First-principles data

MACE-MPA-0 (machine-learned potential) run on IrCu3Al8 (C222), +2% biaxial strain in the (001) plane finished: energy difference ΔE with respect to the unstrained lattice = 7.257 meV/atom, average of the two in-plane principal stresses (tension taken as positive) = 3.641 GPa
SevenNet-0 (machine-learned potential) run on FeCo9 (P-6m2), +3% uniaxial strain along [1-100] finished: energy difference ΔE with respect to the unstrained lattice = 4.348 meV/atom, uniaxial stress σ (positive in tension) = 4.389 GPa
PET-OMAD-S (machine-learned potential) run on ordered Ge1.5Si1.5N4 (C2), +3% shear strain between [010] and [001] finished: energy difference ΔE with respect to the unstrained lattice = 5.066 meV/atom, τ = 5.190 GPa
GGA-PBEsol run on MoSSe, sheet, +2% biaxial strain in its plane finished: energy difference ΔE with respect to the unstrained lattice = 10.78 meV/atom, avg. in-plane σ_2D (tension > 0) = 2.932 N/m
PET-OMat-S+D3(BJ) (machine-learned potential) run on In6As5N (P31m), -2.4% biaxial strain in the (0001) plane finished: energy difference ΔE with respect to the unstrained lattice = 11.95 meV/atom, average of the two in-plane principal stresses (tension taken as positive) = -3.180 GPa
PET-MAD-S 1.6 (machine-learned potential) run on ordered Si0.5Ge0.25Sn0.25 (R3m), -3% biaxial strain in the (10-10) plane finished: energy difference ΔE with respect to the unstrained lattice = 18.22 meV/atom, average of the two in-plane principal stresses (tension taken as positive) = -4.276 GPa
GGA-PBE run on Cd4Hg2STe5 (P3m1), -1% uniaxial strain along [0001] finished: energy difference ΔE with respect to the unstrained lattice = 0.593 meV/atom, uniaxial stress σ (positive in tension) = -0.492 GPa
PET-OMAD-S+D3(BJ) (machine-learned potential) run on ordered In0.5Ga0.5Sb (P3m1), -4.5% uniaxial strain along [0001], other dimensions held finished: energy difference ΔE with respect to the unstrained lattice = 18.98 meV/atom, uniaxial stress σ (positive in tension) = -4.631 GPa
GGA-PBE run on ordered GeS0.25Se1.75 (C2), +1% biaxial strain in the (010) plane finished: energy difference ΔE with respect to the unstrained lattice = 0.746 meV/atom, average of the two in-plane principal stresses (tension taken as positive) = 0.403 GPa
rVV10 run on carbon (R-3m), +0.5% uniaxial strain along [11-20] finished: energy difference ΔE with respect to the unstrained lattice = 0.695 meV/atom, uniaxial stress σ (positive in tension) = 4.909 GPa
GGA-PBE run on ordered Ga2P0.5Sb0.5Bi (I-42m), +4.5% uniaxial strain along [001], other dimensions held finished: energy difference ΔE with respect to the unstrained lattice = 12.22 meV/atom, uniaxial stress σ (positive in tension) = 2.939 GPa
PET-OMat-S (machine-learned potential) run on CuPt-ordered In0.5Ga0.5As, +4.5% biaxial strain in the (0001) plane, other dimensions held finished: energy difference ΔE with respect to the unstrained lattice = 39.09 meV/atom, average of the two in-plane principal stresses (tension taken as positive) = 4.657 GPa
GGA-PBEsol run on LaCo2As2 (I4/mmm), +3% biaxial strain in the (001) plane (remark: doubtful) finished: energy difference ΔE with respect to the unstrained lattice = 16.79 meV/atom
GGA-PBEsol run on ordered Mg0.5Zn0.5O (R-3m), -2% uniaxial strain along [0001] finished: energy difference ΔE with respect to the unstrained lattice = 3.336 meV/atom, uniaxial stress σ (positive in tension) = -5.379 GPa
r2SCAN+D3(BJ) run on ordered W0.25Mo0.75S1.5Te0.5 (Imm2), +3% biaxial strain in the (010) plane finished: energy difference ΔE with respect to the unstrained lattice = 25.51 meV/atom, average of the two in-plane principal stresses (tension taken as positive) = 6.641 GPa
MACE-MPA-0 (machine-learned potential) run on orthorhombic dimolybdenum carbide, +2% biaxial strain in the (001) plane finished: energy difference ΔE with respect to the unstrained lattice = 13.98 meV/atom, average of the two in-plane principal stresses (tension taken as positive) = 8.816 GPa